{"compound": "amorphous In-Zn oxide (In:Zn = 2:1)", "system": "Zn atom (bonded to 4 O; 2.22 Å from the defect) at an O vacancy (charge 0; the missing O was bonded to 2 In and 2 Zn; nearest metals In at 1.7 Å, Zn at 2.2 Å, In at 2.4 Å, Zn at 2.6 Å and Zn at 3.3 Å)", "method": "LAK on r2SCAN geometries", "remark": "such values missed their lab check; a learned potential made the glass", "electric quadrupole interaction constant C_Q(⁶⁷Zn) [MHz]": 17.4}